Simulation summary

* trigonal In3N2Sb (space group P31m, trigonal), +1% uniaxial strain along [0001]: DFT-HSE06 calculated band gap Eg 0.00 eV
* orthorhombic Ir2MnTa (space group Pmmm, orthorhombic), at 4 GPa: PET-OMat-S (machine-learned potential) (remark: not the ground state) cell volume per atom 14.5 Å^3/atom
* tetragonal GaIn4P4As (space group I-4m2, tetragonal): WC ΔEf -0.22 eV per atom
* C4H4S2 (space group P21): HSE06+D3 cell volume per atom 15.1 Å^3/atom